Calculated properties

At the r2SCAN+rVV10 level, the band of the symmetric C-H stretch of CH3 bonded to Si (3 modes per cell) at the reacting site after the step S-H* + SiMe3(NMe2) → S-SiMe3* + HNMe2 on (110) face of zinc-blende ZnS covered with one H2S per outermost zinc atom, with one in three molecules dissociated into SH and H (1.2 nm² per periodic cell) (remark: the product may have lower forms) shows an intensity-weighted mean harmonic frequency of 3012 cm-1, an anharmonic wavenumber estimated from a Morse potential of 2885 cm-1 and a harmonic frequency of the deuterated isotopologue (D replacing H) of 2164 cm-1.
According to RPBE, an O dangling bond, one Si back-bond, near the interface of SiO2 on Si0.75Ge0.25(110) held at the Si lattice parameter (5.7 Å into the amorphous SiO2 from interface 1, total charge 0, reaction: O-H + H′2 → O-H′ + HH′) (remark: one path at one site in one model; the same calculation in HSE06 missed its lab check) has an activation energy of the forward reaction of 2.66 eV, a reverse barrier of 2.66 eV and an energy of the final state relative to the initial state of 0.00 eV.